Calculated properties

According to HSE06, GaN (wurtzite), Ca content 4.17% and Ti content 4.17% of cation sites (fully relaxed, single Ga44Ca2Ti2N48 SQS) (remark: not checked against measurements) has an open-circuit longitudinal sound velocity along the c axis of 7.88 km s⁻¹. According to r2SCAN with semicore states, an O atom (bonded to 1 In and 3 Zn at 1.98 to 2.15 Å) in amorphous InGaZnO4 of low density (4.75 g/cm³) (defect-free, quenched sample 7) (remark: such values missed their lab check; a learned potential made the glass; the sign means little, as η is near 1) has a ¹⁷O C_Q of -2.94 MHz. At the r2SCAN level, an O atom (bonded to 1 In, 1 Ga and 2 Zn; 3.92 Å from the defect) at interstitial H (charge -1; as a hydroxyl; nearest metals Ga at 2.4 Å, Zn at 2.4 Å, Zn at 2.6 Å, Zn at 2.7 Å and Zn at 2.9 Å) in amorphous In-Ga-Zn oxide (In:Ga:Zn = 2:1:2) (remark: not checked against measurements; a learned potential made the glass; metals trap two of the electrons, and in HSE06 such forms are almost never as stable as charge +1; includes a lasting rearrangement of the glass; without the cell's charged background, about 0.2 eV higher per unit of positive charge; with the core hole its sign may differ) shows an initial-state contribution to the O 1s binding energy shift from the average over O atoms in the defect-free film of 0.25 eV and a ΔEB(O 1s, initial state) with respect to the same site in the defect-free cell of 0.12 eV. At the DD-PBE0 on HSE06 geometries level, a Co substitutional (Co_Si) in elemental silicon-I (charge 0, spin 1/2, about C3v symmetry, nucleus: Si with 1 Co at 2.31 Å and 3 Si at 2.35 Å, 2.31 Å from the atom with the most spin) (remark: not fully relaxed; may be spin-contaminated; the isotropic part lacks core polarization) shows a ²⁹Si isotropic hyperfine coupling constant of -64.5 MHz and a ²⁹Si anisotropic hyperfine parameter b (with A∥ = a + 2b) of -13.9 MHz.